DFT results

| formula | case | theory | remark | BDE(0 K) [eV] |
|---|---|---|---|---|
| gas-phase dissociation PdH(acac) → PdH + acac | acac: acetylacetonato | ωB97M-V//ωB97X-D3(BJ) | not checked against measurements | 2.41 |
| gas-phase RhH(PF₃)₄ fragmenting into Rh(PF₃)₄ and atomic hydrogen | - | PBE0-D3(BJ)//ωB97X-D3(BJ) | not checked against measurements | 3.09 |
| the gas-phase dissociation V(SH)2 → V(SH) + SH | - | CCSD(T)//ωB97X-D3(BJ) | not checked against measurements | 3.56 |
| the gas-phase dissociation SnMe2 → SnMe + CH3 | - | r2SCAN-D4//ωB97X-D3(BJ) | not checked against measurements | 2.16 |